Calculated properties

Compound & Symmetry & Theory & Remark & Energy of formation [eV per atom] \\
\hline
TlTe$_2$ & C2/m & DFT-HSE06 & doubtful: it includes the strain energy of another functional's geometry & -0.07 \\
ZrPdHg$_2$ & P4/mmm & RPA@r2SCAN & - & -0.20 \\
NaAu$_5$Zn & I-4m2 & MACE-MPA-0 (machine-learned potential) & - & -0.22 \\
TaSiC$_2$ & Pmm2 & DFT-PBEsol & - & 0.43 \\